Calculated properties

[r2SCAN+rVV10] La6SbAs2P3 (space group C2/m, monoclinic): states at Fermi level with spin-orbit coupling = 0.05 per eV per atom
[r2SCAN] Sc2IrPtIn4 (space group Amm2, orthorhombic): states at Fermi level with spin-orbit coupling = 0.43 per eV per atom
[r2SCAN] VW3Mo8 (space group Immm): states at Fermi level with spin-orbit coupling = 0.48 per eV per atom
[r2SCAN] PbCePdS3 (space group P2_1/m, monoclinic): states at Fermi level with spin-orbit coupling = 0.45 per eV per atom
[r2SCAN] NbPdAu (space group Pnma): states at Fermi level with spin-orbit coupling = 0.50 per eV per atom
[r2SCAN] HfRhIrPt (space group Pmmm, orthorhombic): states at Fermi level with spin-orbit coupling = 0.46 per eV per atom, cohesive energy with spin-orbit coupling = 6.65 eV/atom
[r2SCAN+rVV10] Pd2AuTe4 (space group C2/m, monoclinic): states at Fermi level with spin-orbit coupling = 0.54 per eV per atom
[r2SCAN] Th2CoNiSi4 (space group Amm2): states at Fermi level with spin-orbit coupling = 0.29 per eV per atom
[r2SCAN] Ti9ZnBi2 (space group P4/mmm, tetragonal): states at Fermi level with spin-orbit coupling = 0.84 per eV per atom
[r2SCAN] HfZr2Ni3PdAs4 (space group Pm): states at Fermi level with spin-orbit coupling = 0.14 per eV per atom
[r2SCAN] BaSr2Au2 (space group P2_1/m, monoclinic): states at Fermi level with spin-orbit coupling = 0.61 per eV per atom
[r2SCAN] HfMo2Mn9 (space group Cm, monoclinic): states at Fermi level with spin-orbit coupling = 0.69 per eV per atom
[r2SCAN] Ta2V3W (space group R-3m, rhombohedral): states at Fermi level with spin-orbit coupling = 0.31 per eV per atom, cohesive energy with spin-orbit coupling = 6.26 eV/atom
[r2SCAN] PdPt15Cu4 (space group P4/mmm, tetragonal): states at Fermi level with spin-orbit coupling = 0.90 per eV per atom
[r2SCAN] V2WP3 (space group Pmc2_1, orthorhombic): states at Fermi level with spin-orbit coupling = 0.44 per eV per atom, cohesive energy with spin-orbit coupling = 5.17 eV/atom
[r2SCAN] Y2MgAu4In (space group P4/mmm, tetragonal): states at Fermi level with spin-orbit coupling = 0.43 per eV per atom